compound & symmetry & system & functional & remark & formation energy E_f [eV] \\
\hline
W₄Cr₅ & I4/mmm, #139 & neutral point defect Oᵢ, 27-atom cell, Cr-rich & PBEsol & doubtful & 1.2 \\